Calculated properties

monoclinic HfO2 in P21/c, monoclinic, copper–magnesium complex (Cu_{i}–Mg_{Hf}), charge -1, atom: Mg with 6 O at 1.99 to 2.40 Å and 1 Cu at 2.41 Å, part of the defect / HSE06 ΔSCF on r2SCAN geometries (remark: such values missed their lab check, which had only other elements; the frozen core may make Mg's shifts 10 to 20% too large) / Mg 2p XPS chemical shift vs. Mg on the Hf site (q = -2): 0.06 eV
C in Fd-3m, cubic, tin–magnesium complex (Sn_{C}–Mg_{C}), charge 0, atom: Mg with 9 C at 1.84 to 2.07 Å and 1 Sn at 2.26 Å, part of the defect / r2SCAN ΔSCF (remark: such values missed their lab check, which had only other elements; one k-point can split like atoms by about 0.3 eV; the frozen core may make Mg's shifts 10 to 20% too large) / Mg 2p XPS chemical shift vs. Mg on the C site (q = -2): 4.96 eV / initial-state term of ΔE_B(Mg 2p) (reference: Mg on the C site, defect charge -2): 4.88 eV / Mg 2p XPS shift due to final-state effects (referenced to magnesium substituting for carbon in the -2 charge state): 0.08 eV
HfZrO4 in Pc, monoclinic, scandium–magnesium complex (Sc_{Hf}–Mg_{Hf}), polar orthorhombic phase, Hf and Zr in alternate (001) planes, charge -1, atom: Mg with 7 O at 1.98 to 2.39 Å, part of the defect / PBEsol ΔSCF on r2SCAN geometries (remark: such values missed their lab check, which had only other elements; the frozen core may make Mg's shifts 10 to 20% too large) / Mg 2p XPS chemical shift vs. Mg on the Hf site (q = -2): -0.01 eV
periclase (MgO), substitutional cadmium impurity at the magnesium site (Cd_{Mg}), charge 0, atom: Mg with 6 O at 2.01 to 2.11 Å, 4.2 Å from the defect / HSE06 ΔSCF on r2SCAN geometries (remark: such values missed their lab check, which had only other elements; the frozen core may make Mg's shifts 10 to 20% too large) / Mg 2p core-level shift (CLS) referenced to the ideal bulk crystal: -0.17 eV